When S7 Se1 Sn4 (space group R3m) ((10-10)-plane biaxial strain: -0.8%) is calculated with DFT-LDA, the volume is 22.6 Å³/atom.
When BaCoFeAs2 (space group I-4m2) (+1% biaxial strain in the (001) plane) is calculated with MACE-MPA-0 (machine-learned potential), the volume is 19.9 Å³/atom.